Compound  Symmetry  Functional  Bulk modulus [GPa]  observed
CdO (cadmium oxide)  No. 225  PET-MAD-S 1.6 (machine-learned potential)  148  bulk modulus = 148 GPa (monteponite, 298 K, isothermal, K' fixed at 4)
Zr2NbSiN2  No. 8  PET-MAD-S 1.6 (machine-learned potential)  118  -
Mg3Se2S  No. 36  PBEsol  51  -
CoAgAl4  No. 166  SevenNet-l3i5 (machine-learned potential)  102  -
IrCoSi2  P21  PET-OMat-S (machine-learned potential)  234  -
Cd2Hg6SeSTe6  No. 160  PET-MAD-S 1.6 (machine-learned potential)  41  -
Cs4BrCl3  Im-3m  PBEsol  18  -
Si7Ge  No. 215  AM05  90  -
Cd7Ag  No. 225  PET-OMat-S (machine-learned potential)  47  -
Te3Se5  No. 221  PBEsol  71  -
Y2ScAlN4  No. 160  PET-OMAD-S (machine-learned potential)  185  -
ZrTiGe2Si2  C2  PET-OMAD-S (machine-learned potential)  120  -
In3AlGa2N6  No. 157  PBEsol  157  -
TiWMoNi  No. 216  PBE  213  -
Na4BrF3  No. 221  PET-MAD-S 1.6 (machine-learned potential)  35  -
Ni6Al5In4  No. 146  PET-OMat-S (machine-learned potential)  112  -
ZrTi2N3  No. 71  PET-OMAD-S (machine-learned potential)  258  -
PtCu5  No. 65  MEAM (force field)  153  -
BaCuZnAs2  No. 119  PET-OMat-S (machine-learned potential)  50  -
Cd8Te6SeS  No. 216  PET-OMAD-S (machine-learned potential)  43  -
Y2Sc4AlGaN8  No. 65  PET-OMAD-S (machine-learned potential)  190  -
Co3Ir  No. 221  PBEsol  227  -
CsCl  Pm-3m  PET-MAD-S 1.6 (machine-learned potential)  26  bulk modulus = 18.2 GPa (CsCl type)
CdZrN2  R-3m  PET-MAD-S 1.6 (machine-learned potential)  181  -